C28H22Cl2N2 (space group P-1) was studied in r2SCAN meta-GGA, where its non-SOC r2SCAN band gap equals 1.44 eV.
Within r2SCAN+rVV10, Sc6Bi2Sb3Te (space group C2/m) is found to have a worst-axis ρ0λ of 36.1 ×10⁻¹⁶ Ω m².
Within r2SCAN meta-GGA, YGeSi (space group No. 63) is found to have an interband ε2 at 0.5 eV of 56, an interband ε2 at 0.75 eV of 30, an interband ε2 at 1 eV of 22, an interband ε2 at 1.25 eV of 18, an interband ε2 at 1.5 eV of 19 and an interband ε2 at 2 eV of 14.
Within r2SCAN+rVV10 shifted to the HSE06 gap, C10H28Cl4P4Si (space group P-1) is found to have a refractive index extrapolated to infinite wavelength of 1.73, a high-frequency relative permittivity of 3.00, a refractive index at 589 nm of 1.76, a long-wavelength Δn of 0.042, a birefringence Δn at 589 nm of 0.047 and an Abbe number Vd of 38.
Within HSE06 hybrid DFT, PuAc2Na3Se6 (space group No. 12) is found to have a computed band-gap energy of 2.56 eV.
Within r2SCAN+U, CoK2Si3O8 (space group No. 1) is found to have a net magnetization of 0.21 μB/atom.
Sc3Mg3CuGe2 (space group P-62m) was studied in r2SCAN meta-GGA, where its Mg NQCC (absolute value) equals 3.42 MHz, its highest nuclear quadrupole resonance frequency of magnesium equals 1.00 MHz, its electric field gradient Vzz at Cu equals 1.24 ×10²¹ V/m², its ηQ(Cu) equals 0.00, its Cu NQCC (absolute value) equals 6.60 MHz and its highest nuclear quadrupole resonance frequency of copper equals 3.30 MHz.
Within r2SCAN meta-GGA, B2 TaRu (space group Pm-3m) (remark: elastically unstable) is found to have a C11 of 248 GPa, a C12 of 264 GPa and a C44 of 84.2 GPa.